crystal, system, functional, remark, result
"ZnO:As (P63mc, [As] = 2.6×10²¹ cm⁻³, 6.25% of Zn sites)", "periodic array of neutral dopants, at the undoped r2SCAN lattice, site symmetry m", DFT-r2SCAN, not checked against measurements, (EF − E_CBM)_SOC − (EF − E_CBM)_noSOC for the rigid-band pristine host with the same number of electrons 0.000 eV
P-4m2 GaAlAs2 doped with 1.4×10²¹ cm⁻³ Si (12.5% of the Ga sites), "chemically ordered alloy, periodic neutral impurities, r2SCAN lattice of the undoped host", DFT-r2SCAN, not checked against measurements, (EF − E_CBM)_SOC − (EF − E_CBM)_noSOC for the rigid-band pristine host with the same number of electrons -0.001 eV
BAs (F-43m) with 3.12% of the B atoms replaced by Mg (1.1×10²¹ cm⁻³), "neutral dopants in a periodic supercell, undoped r2SCAN lattice parameters", DFT-r2SCAN, not checked against measurements, spin-orbit correction to the Fermi level's depth below the valence band maximum of the undoped host with rigid bands at the same hole density 0.064 eV
MgZnO2 (Pmc21) with Si on 3.12% of the Mg sites (6.6×10²⁰ cm⁻³), "ordered alloy, periodic array of neutral dopants, at the undoped r2SCAN lattice", DFT-r2SCAN, not checked against measurements, (EF − E_CBM)_SOC − (EF − E_CBM)_noSOC for the rigid-band pristine host with the same number of electrons 0.000 eV
"silicon-doped α-Ga2O3 (R-3c), 3.12% Ga-site substitution, 1.3×10²¹ cm⁻³", "neutral dopants in a periodic supercell, undoped r2SCAN lattice parameters", DFT-r2SCAN, not checked against measurements, (EF − E_CBM)_SOC − (EF − E_CBM)_noSOC for the rigid-band pristine host with the same number of electrons 0.000 eV
"ZnO:As (P63mc, [As] = 1.2×10²¹ cm⁻³, 2.78% of Zn sites)", "periodic array of neutral dopants, at the undoped r2SCAN lattice, site symmetry m", DFT-r2SCAN, "not checked against measurements; another form is close in energy, and other methods may prefer it", (EF − E_CBM)_SOC − (EF − E_CBM)_noSOC for the rigid-band pristine host with the same number of electrons 0.001 eV
cubic SrTiO3 (Pm-3m) with Nb at 3.7% of the Ti positions and a dopant density of 6.2 × 10²⁰ /cm³, "neutral dopants in a periodic supercell, undoped r2SCAN lattice parameters", DFT-r2SCAN, not checked against measurements; forms that distort the whole host were lower, (EF − E_CBM)_SOC − (EF − E_CBM)_noSOC for the rigid-band pristine host with the same number of electrons 0.009 eV
GaN:Zr (P6₃mc) with [Zr] = 6.1×10²⁰ cm⁻³ (1.39% of Ga sites), "neutral dopants in a periodic supercell, undoped r2SCAN lattice parameters", DFT-r2SCAN, not checked against measurements, (EF − E_CBM)_SOC − (EF − E_CBM)_noSOC for the rigid-band pristine host with the same number of electrons 0.000 eV